DFT results

trigonal SrVZnF6 (P312)
functional: ωB97X
magnetization M: 0.33 μB per atom

tetragonal CrRh2Sn (I4/mmm)
functional: PBEsol
magnetization M: 0.00 μB per atom

TiCoGe (P-6m2)
functional: HSEsol
magnetization M: 0.29 μB per atom

Sc2MnAgC (P4/mmm)
functional: WC
magnetization M: 0.00 μB per atom

cubic TaRuFeZn (F-43m)
functional: LAK
magnetization M: 0.42 μB per atom

tetragonal Na2MnSnSe4 (I-4)
functional: LDA
magnetization M: 0.00 μB per atom

tetragonal V3HfCN3 (I4mm), same cell size and shape as Ti3HfCN3
functional: AM05
magnetization M: 0.09 μB per atom

rhombohedral ScNiF6 (R-3), at 1.5 gigapascals
functional: r2SCAN
magnetization M: 0.38 μB per atom